DFT results

## amorphous SiO2 with 4.1 OH per nm², carrying the product of O-H* + MoCp2H2 → O-MoH(C5H5)2* + H2, H2 adsorbed, 1.45 nm² supercell, gas pressure 10 Pa
transition-state theory on HSE06-D3(BJ)//r2SCAN+rVV10 results
remark: not checked against measurements; one patch of a glass that a learned potential made; the precursor's own reaction is doubtful; the slab has a lower form
log10(equilibrium coverage) of the molecularly adsorbed species at 250 °C, as a fraction of sites and with reactions neglected: -7.2